First-principles data

We ran DD-PBE0 on HSE06 geometries on a beryllium substitutional on hafnium in monoclinic hafnium oxide (charge -1, spin 1/2, about C1 symmetry, nucleus: Hf with 7 O at 2.03 to 2.20 Å, 2.19 Å from the atom with the most spin) (remark: this charge is never the stable one; the isotropic part lacks core polarization) and found that its ¹⁷⁷Hf Fermi contact hyperfine interaction is -22.1 MHz and its axial part (A∥ − A_iso)/2 of the ¹⁷⁷Hf hyperfine tensor is -0.76 MHz.